First-principles data

rock-salt SnAs [No. 225], J ∥ [10-1] on (111), single crystal, Fuchs-Sondheimer-type diffuse surfaces with p = 0 | r2SCAN + a Boltzmann size-effect model (remark: not checked against measurements; its bulk resistivity comes from a calculation that missed its lab check; the phonons aren't converged) | square-wire resistivity at 295 K and 5 nm linewidth: 30.8 micro-ohm cm | square-wire resistivity at 295 K and 10 nm linewidth: 19.9 micro-ohm cm | square-wire resistivity at 295 K and 20 nm linewidth: 14.4 micro-ohm cm
NiAs-type SnCu [No. 194], orientation-averaged, single crystal, diffuse surface scattering (p = 0) | RPBE + a Boltzmann size-effect model (remark: not checked against measurements; its bulk resistivity comes from a calculation that missed its lab check) | square-wire resistivity at 295 K and 5 nm linewidth: 25.4 micro-ohm cm | square-wire resistivity at 295 K and 10 nm linewidth: 16.2 micro-ohm cm | square-wire resistivity at 295 K and 20 nm linewidth: 11.5 micro-ohm cm | square-wire resistivity at 295 K and 50 nm linewidth: 8.72 micro-ohm cm
Heusler SnNi2Mg, orientation-averaged, single crystal, diffuse surface scattering (p = 0) | r2SCAN + spin-orbit coupling + a Boltzmann size-effect model (remark: not checked against measurements; its bulk resistivity comes from a calculation that missed its lab check) | square-wire resistivity at 295 K and 5 nm linewidth: 26.3 micro-ohm cm | square-wire resistivity at 295 K and 10 nm linewidth: 17.8 micro-ohm cm | square-wire resistivity at 295 K and 20 nm linewidth: 13.3 micro-ohm cm | square-wire resistivity at 295 K and 50 nm linewidth: 10.5 micro-ohm cm
TiB [Pnma], (001) top surface, current along [010], single crystal with fully diffuse surfaces | r2SCAN + a Boltzmann size-effect model (remark: not checked against measurements; its bulk resistivity comes from a calculation that missed its lab check) | square-wire resistivity at 295 K and 5 nm linewidth: 17.5 micro-ohm cm | square-wire resistivity at 295 K and 10 nm linewidth: 13.4 micro-ohm cm | square-wire resistivity at 295 K and 20 nm linewidth: 11.3 micro-ohm cm
Ti3B4 [No. 71], (100) single crystal, in-plane transport perpendicular to [010], fully diffuse surface scattering (p = 0) | r2SCAN + a Boltzmann size-effect model (remark: not checked against measurements; its bulk resistivity comes from a calculation that missed its lab check) | square-wire resistivity at 295 K and 5 nm linewidth: 66.3 micro-ohm cm | square-wire resistivity at 295 K and 10 nm linewidth: 43.1 micro-ohm cm | square-wire resistivity at 295 K and 20 nm linewidth: 30.9 micro-ohm cm
hexagonal close-packed Zn, (10-10) single crystal, in-plane transport perpendicular to [-12-10], fully diffuse surface scattering (p = 0) | r2SCAN + a Boltzmann size-effect model (remark: not checked against measurements) | square-wire resistivity at 295 K and 5 nm linewidth: 20.7 micro-ohm cm | square-wire resistivity at 295 K and 10 nm linewidth: 14.3 micro-ohm cm | square-wire resistivity at 295 K and 20 nm linewidth: 10.9 micro-ohm cm
FeB-type HfSi [Pnma], (111) top surface, current in that plane and perpendicular to [01-1], single crystal with fully diffuse surfaces | r2SCAN + a Boltzmann size-effect model (remark: not checked against measurements; its bulk resistivity comes from a calculation that missed its lab check) | square-wire resistivity at 295 K and 5 nm linewidth: 81.6 micro-ohm cm | square-wire resistivity at 295 K and 10 nm linewidth: 49.8 micro-ohm cm | square-wire resistivity at 295 K and 20 nm linewidth: 33.6 micro-ohm cm
B2 AlNi [No. 221], orientation-averaged, single crystal, diffuse surface scattering (p = 0) | r2SCAN + a Boltzmann size-effect model (remark: not checked against measurements; its bulk resistivity comes from a calculation that missed its lab check) | square-wire resistivity at 295 K and 5 nm linewidth: 21.0 micro-ohm cm | square-wire resistivity at 295 K and 10 nm linewidth: 13.4 micro-ohm cm | square-wire resistivity at 295 K and 20 nm linewidth: 9.48 micro-ohm cm | square-wire resistivity at 295 K and 50 nm linewidth: 6.96 micro-ohm cm
fluorite-type Al2Pt, orientation-averaged, single crystal, diffuse surface scattering (p = 0) | r2SCAN + a Boltzmann size-effect model (remark: not checked against measurements; its bulk resistivity comes from a calculation that missed its lab check) | square-wire resistivity at 295 K and 5 nm linewidth: 22.8 micro-ohm cm | square-wire resistivity at 295 K and 10 nm linewidth: 14.7 micro-ohm cm | square-wire resistivity at 295 K and 20 nm linewidth: 10.6 micro-ohm cm | square-wire resistivity at 295 K and 50 nm linewidth: 8.21 micro-ohm cm
LuGe2 [Cmcm], averaged over orientations, single crystal with fully diffuse surfaces | PBEsol + a Boltzmann size-effect model (remark: not checked against measurements; its bulk resistivity comes from a calculation that missed its lab check) | square-wire resistivity at 295 K and 5 nm linewidth: 48.1 micro-ohm cm | square-wire resistivity at 295 K and 10 nm linewidth: 33.8 micro-ohm cm | square-wire resistivity at 295 K and 20 nm linewidth: 26.6 micro-ohm cm | square-wire resistivity at 295 K and 50 nm linewidth: 22.6 micro-ohm cm
CaZn5 [P6/mmm], (11-20) top surface, current along [0001], single crystal with fully diffuse surfaces | r2SCAN + a Boltzmann size-effect model (remark: not checked against measurements; its bulk resistivity comes from a calculation that missed its lab check) | square-wire resistivity at 295 K and 5 nm linewidth: 21.1 micro-ohm cm | square-wire resistivity at 295 K and 10 nm linewidth: 15.3 micro-ohm cm | square-wire resistivity at 295 K and 20 nm linewidth: 12.2 micro-ohm cm
L21 AlScPd2, orientation-averaged, single crystal, diffuse surface scattering (p = 0) | r2SCAN + spin-orbit coupling + a Boltzmann size-effect model (remark: not checked against measurements; its bulk resistivity comes from a calculation that missed its lab check; the lattice has imaginary phonons at 295 K in one or more functionals) | square-wire resistivity at 295 K and 5 nm linewidth: 43.3 micro-ohm cm | square-wire resistivity at 295 K and 10 nm linewidth: 32.1 micro-ohm cm | square-wire resistivity at 295 K and 20 nm linewidth: 26.6 micro-ohm cm | square-wire resistivity at 295 K and 50 nm linewidth: 23.5 micro-ohm cm
B2 ScAg [Pm-3m], averaged over orientations, single crystal with fully diffuse surfaces | r2SCAN + a Boltzmann size-effect model (remark: not checked against measurements; its bulk resistivity comes from a calculation that missed its lab check) | square-wire resistivity at 295 K and 5 nm linewidth: 39.2 micro-ohm cm | square-wire resistivity at 295 K and 10 nm linewidth: 28.6 micro-ohm cm | square-wire resistivity at 295 K and 20 nm linewidth: 23.6 micro-ohm cm | square-wire resistivity at 295 K and 50 nm linewidth: 20.8 micro-ohm cm
Pd5Sr [No. 191], orientation-averaged, single crystal, diffuse surface scattering (p = 0) | RPBE + a Boltzmann size-effect model (remark: not checked against measurements; its bulk resistivity comes from a calculation that missed its lab check) | square-wire resistivity at 295 K and 5 nm linewidth: 46.1 micro-ohm cm | square-wire resistivity at 295 K and 10 nm linewidth: 34.0 micro-ohm cm | square-wire resistivity at 295 K and 20 nm linewidth: 27.9 micro-ohm cm | square-wire resistivity at 295 K and 50 nm linewidth: 24.3 micro-ohm cm
LiRuIn2 [Fm-3m], (110) top surface, current along [1-10], single crystal with fully diffuse surfaces | r2SCAN + a Boltzmann size-effect model (remark: not checked against measurements; its bulk resistivity comes from a calculation that missed its lab check) | square-wire resistivity at 295 K and 5 nm linewidth: 29.9 micro-ohm cm | square-wire resistivity at 295 K and 10 nm linewidth: 20.5 micro-ohm cm | square-wire resistivity at 295 K and 20 nm linewidth: 15.7 micro-ohm cm
Ni2Si [Pnma], (001) top surface, current along [010], single crystal with fully diffuse surfaces | r2SCAN + a Boltzmann size-effect model (remark: not checked against measurements; its bulk resistivity comes from a calculation that missed its lab check) | square-wire resistivity at 295 K and 5 nm linewidth: 38.8 micro-ohm cm | square-wire resistivity at 295 K and 10 nm linewidth: 27.5 micro-ohm cm | square-wire resistivity at 295 K and 20 nm linewidth: 21.8 micro-ohm cm
LuSi [No. 63], orientation-averaged, single crystal, diffuse surface scattering (p = 0) | RPBE + a Boltzmann size-effect model (remark: not checked against measurements; its bulk resistivity comes from a calculation that missed its lab check) | square-wire resistivity at 295 K and 5 nm linewidth: 96.2 micro-ohm cm | square-wire resistivity at 295 K and 10 nm linewidth: 63.9 micro-ohm cm | square-wire resistivity at 295 K and 20 nm linewidth: 47.7 micro-ohm cm | square-wire resistivity at 295 K and 50 nm linewidth: 38.6 micro-ohm cm
epsilon-InAu3, top-surface normal (011), J ∥ [100], single crystal, p = 0, b > a setting | r2SCAN + a Boltzmann size-effect model (remark: not checked against measurements; its bulk resistivity comes from a calculation that missed its lab check) | square-wire resistivity at 295 K and 5 nm linewidth: 26.6 micro-ohm cm | square-wire resistivity at 295 K and 10 nm linewidth: 17.4 micro-ohm cm | square-wire resistivity at 295 K and 20 nm linewidth: 13.0 micro-ohm cm
Co2YSi2 [No. 139], orientation-averaged, single crystal, diffuse surface scattering (p = 0) | RPBE + a Boltzmann size-effect model (remark: not checked against measurements; its bulk resistivity comes from a calculation that missed its lab check) | square-wire resistivity at 295 K and 5 nm linewidth: 46.2 micro-ohm cm | square-wire resistivity at 295 K and 10 nm linewidth: 31.0 micro-ohm cm | square-wire resistivity at 295 K and 20 nm linewidth: 23.2 micro-ohm cm | square-wire resistivity at 295 K and 50 nm linewidth: 18.7 micro-ohm cm
D022 HfAl3, D0_22 structure, (111) single crystal, transport along [1-10], fully diffuse surface scattering (p = 0) | r2SCAN + a Boltzmann size-effect model (remark: not checked against measurements; its bulk resistivity comes from a calculation that missed its lab check) | square-wire resistivity at 295 K and 5 nm linewidth: 28.0 micro-ohm cm | square-wire resistivity at 295 K and 10 nm linewidth: 18.6 micro-ohm cm | square-wire resistivity at 295 K and 20 nm linewidth: 13.8 micro-ohm cm
Ta3B2 [No. 127], (001) single crystal, in-plane transport perpendicular to [100], fully diffuse surface scattering (p = 0) | r2SCAN + a Boltzmann size-effect model (remark: not checked against measurements; its bulk resistivity comes from a calculation that missed its lab check) | square-wire resistivity at 295 K and 5 nm linewidth: 58.1 micro-ohm cm | square-wire resistivity at 295 K and 10 nm linewidth: 34.4 micro-ohm cm | square-wire resistivity at 295 K and 20 nm linewidth: 22.3 micro-ohm cm
Au2Y [No. 139], J ∥ [1-11] on (110), single crystal, Fuchs-Sondheimer-type diffuse surfaces with p = 0 | r2SCAN + a Boltzmann size-effect model (remark: not checked against measurements; its bulk resistivity comes from a calculation that missed its lab check) | square-wire resistivity at 295 K and 5 nm linewidth: 37.4 micro-ohm cm | square-wire resistivity at 295 K and 10 nm linewidth: 23.5 micro-ohm cm | square-wire resistivity at 295 K and 20 nm linewidth: 16.4 micro-ohm cm
C54-TiSi2, top surface (101), transport along [10-1], monocrystalline, completely diffuse boundary scattering, a shortest and c longest lattice parameter | r2SCAN + a Boltzmann size-effect model (remark: not checked against measurements; its bulk resistivity comes from a calculation that missed its lab check) | square-wire resistivity at 295 K and 5 nm linewidth: 32.1 micro-ohm cm | square-wire resistivity at 295 K and 10 nm linewidth: 22.0 micro-ohm cm | square-wire resistivity at 295 K and 20 nm linewidth: 16.6 micro-ohm cm
L12 Ag3Mg, (001) single crystal, in-plane transport perpendicular to [100], fully diffuse surface scattering (p = 0) | r2SCAN + a Boltzmann size-effect model (remark: not checked against measurements; its bulk resistivity comes from a calculation that missed its lab check) | square-wire resistivity at 295 K and 5 nm linewidth: 19.8 micro-ohm cm | square-wire resistivity at 295 K and 10 nm linewidth: 11.3 micro-ohm cm | square-wire resistivity at 295 K and 20 nm linewidth: 7.04 micro-ohm cm
Ta2N [No. 164], (10-10) single crystal, in-plane transport perpendicular to [-12-10], fully diffuse surface scattering (p = 0) | r2SCAN + a Boltzmann size-effect model (remark: not checked against measurements; its bulk resistivity comes from a calculation that missed its lab check) | square-wire resistivity at 295 K and 5 nm linewidth: 27.1 micro-ohm cm | square-wire resistivity at 295 K and 10 nm linewidth: 19.4 micro-ohm cm | square-wire resistivity at 295 K and 20 nm linewidth: 15.8 micro-ohm cm
B19 CdAu [No. 51], J ∥ [100] on (011), single crystal, Fuchs-Sondheimer-type diffuse surfaces with p = 0 | r2SCAN + a Boltzmann size-effect model (remark: not checked against measurements; its bulk resistivity comes from a calculation that missed its lab check) | square-wire resistivity at 295 K and 5 nm linewidth: 26.0 micro-ohm cm | square-wire resistivity at 295 K and 10 nm linewidth: 16.1 micro-ohm cm | square-wire resistivity at 295 K and 20 nm linewidth: 11.2 micro-ohm cm
Ni2CaGe2 [No. 139], orientation-averaged, single crystal, diffuse surface scattering (p = 0) | RPBE + a Boltzmann size-effect model (remark: not checked against measurements; its bulk resistivity comes from a calculation that missed its lab check) | square-wire resistivity at 295 K and 5 nm linewidth: 40.5 micro-ohm cm | square-wire resistivity at 295 K and 10 nm linewidth: 30.2 micro-ohm cm | square-wire resistivity at 295 K and 20 nm linewidth: 25.2 micro-ohm cm | square-wire resistivity at 295 K and 50 nm linewidth: 22.3 micro-ohm cm
AlB2-type MgB2 [No. 191], J ∥ [0001] on (11-20), single crystal, Fuchs-Sondheimer-type diffuse surfaces with p = 0 | r2SCAN + a Boltzmann size-effect model (remark: not checked against measurements; its bulk resistivity comes from a calculation that missed its lab check) | square-wire resistivity at 295 K and 5 nm linewidth: 29.1 micro-ohm cm | square-wire resistivity at 295 K and 10 nm linewidth: 17.7 micro-ohm cm | square-wire resistivity at 295 K and 20 nm linewidth: 11.7 micro-ohm cm
Cu2CaSi2 [No. 139], (100) single crystal, in-plane transport perpendicular to [010], fully diffuse surface scattering (p = 0) | r2SCAN + a Boltzmann size-effect model (remark: not checked against measurements; its bulk resistivity comes from a calculation that missed its lab check) | square-wire resistivity at 295 K and 5 nm linewidth: 23.2 micro-ohm cm | square-wire resistivity at 295 K and 10 nm linewidth: 15.3 micro-ohm cm | square-wire resistivity at 295 K and 20 nm linewidth: 11.0 micro-ohm cm
CaF2-type Ga2Pt, J ∥ [110] on (001), single crystal, Fuchs-Sondheimer-type diffuse surfaces with p = 0 | r2SCAN + a Boltzmann size-effect model (remark: not checked against measurements; its bulk resistivity comes from a calculation that missed its lab check) | square-wire resistivity at 295 K and 5 nm linewidth: 27.6 micro-ohm cm | square-wire resistivity at 295 K and 10 nm linewidth: 18.7 micro-ohm cm | square-wire resistivity at 295 K and 20 nm linewidth: 14.4 micro-ohm cm
C40 TaSi2, J ∥ [-12-10] on (10-11), single crystal, Fuchs-Sondheimer-type diffuse surfaces with p = 0 | r2SCAN + a Boltzmann size-effect model (remark: not checked against measurements; its bulk resistivity comes from a calculation that missed its lab check) | square-wire resistivity at 295 K and 5 nm linewidth: 65.4 micro-ohm cm | square-wire resistivity at 295 K and 10 nm linewidth: 52.0 micro-ohm cm | square-wire resistivity at 295 K and 20 nm linewidth: 44.7 micro-ohm cm
Os2LuSi2 [No. 139], orientation-averaged, single crystal, diffuse surface scattering (p = 0) | r2SCAN + a Boltzmann size-effect model (remark: not checked against measurements; its bulk resistivity comes from a calculation that missed its lab check) | square-wire resistivity at 295 K and 5 nm linewidth: 43.8 micro-ohm cm | square-wire resistivity at 295 K and 10 nm linewidth: 31.6 micro-ohm cm | square-wire resistivity at 295 K and 20 nm linewidth: 25.5 micro-ohm cm | square-wire resistivity at 295 K and 50 nm linewidth: 22.1 micro-ohm cm